Crystal	Space group	Method	Result
Gd2O2Se	P6_3/mmc	r2SCAN	energy separation to the next valence band of the same spin 0.00 eV
CaPdAs	P6_3/mmc	r2SCAN	width of the hyperbolic region 0.78 eV; interband ε2 averaged over 800–2500 nm 8.8
Rb2VTeSe2	C2/m	r²SCAN+rVV10	density-of-states mass of conduction electrons 2.3 m_e; Nc at 300 K 8.7e+19 cm^-3; ΔE to next CB (same spin) 0.07 eV; valence-band hole effective mass 5.7 m_e; hole DOS effective mass 7.5 m_e; valence-band effective DOS at 300 K 5.1e+20 cm^-3
Fr3LuF6	I4/m	r2SCAN	in-plane electron effective mass m*ab 0.39 m_e; me* along c 0.45 m_e
Rb2CeSnSe4	P2/m	r²SCAN+rVV10	electron occupation of the 4p subshell per rubidium atom 6.0; centre of gravity of the occupied Rb 4p states with respect to the top of the valence band -11.26 eV; electron occupation of the 5d subshell per cerium atom 2.1; electron occupation of the 4f subshell per cerium atom 1.0; centre of gravity of the occupied Ce 4f states with respect to the top of the valence band -1.16 eV; electron occupation of the 5s subshell per tin atom 1.9
VWMo6	P4/mmm	r2SCAN	σ_abs/V for a small spherical nanoparticle in water at λ = 400–700 nm 9.6 μm²/μm³; σ_abs/V for a small spherical nanoparticle in water at λ = 700–1350 nm 4.0 μm²/μm³
CaPd2Ga2	P4/nmm	r2SCAN	bare Drude plasma energy 4.80 eV; lowest bare plasma energy over all polarisations 4.35 eV; ħω of the lowest plasmon 11.16 eV; −ε′/ε″ (633 nm) 1.3; percentage of solar radiation absorbed by an opaque slab 27 %; luminous transmittance of a 10 nm thick film 38 %
Rb3Ca2PbF9	P-3m1	r²SCAN shifted to the HSE06 gap + SOC	optical absorption edge at 1 μm⁻¹ (direct transitions only) 5.91 eV; calculated absorption onset energy minus bandgap 0.07 eV; optical absorption edge at 10 μm⁻¹ (direct transitions only) 5.91 eV; 589 nm absorption coefficient due to k-conserving transitions 0.00 per μm; limiting efficiency of a 0.5-micrometre-thick solar cell based on the direct absorption spectrum 0.0 %
Hf2ZrPd4Sb4	Pm	r2SCAN	principal component of the electric field gradient at the zirconium site -2.30 ×10²¹ V/m²; EFG asymmetry (Zr) 0.75; Zr quadrupolar coupling magnitude 9.80 MHz; highest NQR transition frequency for Zr 2.70 MHz
Mg5Ag4Ge	P4/mmm	r2SCAN	average volume per atom 18 Å³ per atom
Y5Rh2Te2	Cmce	r²SCAN+rVV10	electron occupation of the 4d subshell per yttrium atom 2.0; occupied Y 4d band center relative to the Fermi level -2.38 eV; electron occupation of the 4d subshell per rhodium atom 8.4; occupied Rh 4d band center relative to the Fermi level -2.54 eV; electron occupation of the 5s subshell per tellurium atom 1.7; occupied Te 5s band center relative to the Fermi level -12.31 eV
AgGaP2S6	C2	r²SCAN+rVV10	P–S nearest-neighbor distance 2.03 Å; Ga–S nearest-neighbor distance 2.50 Å; Ag–S nearest-neighbor distance 2.73 Å